Simulation summary

Within r2SCAN+D4, the (100) surface of Fr4OCl2 in I4/mmm (8.7 Å film) is found to have an electron affinity of 1.4 eV. Within DFT-r2SCAN, Si substituting for Ge in Ti4Co7Ge6 in Im-3m (1 in 12) is found to have a substitution energy of -0.7 eV. Within DFT-r2SCAN, WInO₄ in Pmmm is found to have a density of states within about 0.4 eV of the Fermi level of 0.280 states/eV per atom. Na substituting for Ca in Ca2Nb2O7 in Fd-3m (1 in 8) was studied in PBEsol+SOC, where its net spin moment of the cell equals 0.998 μB, its largest spin moment on one atom equals 0.306 μB and its largest orbital moment on one atom, in size equals 0.010 μB.